- C (No. 227), beryllium substitutional, charge -2, atom: C with 3 C at 1.51 Å and 1 Be at 1.64 Å, 1.6 Å from the defect: r2SCAN ΔSCF (remark: such values missed their lab check; one k-point can split like atoms by about 0.3 eV) C 1s binding energy shift with respect to the pristine bulk -4.22 eV, C 1s BE shift due to initial-state effects, relative to the perfect lattice -4.35 eV, core-hole screening component of the carbon 1s XPS chemical shift vs. the defect-free crystal 0.13 eV
- Sb-doped ZnTe (F-43m, 2.8×10²⁰ cm⁻³, 1.56% of Te sites substituted), periodically arranged neutral impurities, cell dimensions from r2SCAN+rVV10 for the undoped crystal, no spin-orbit interaction: r²SCAN (remark: the same calculation in HSE06 missed its lab check) theoretical doping-induced change in the separation of the host-like conduction and valence band edges -0.081 eV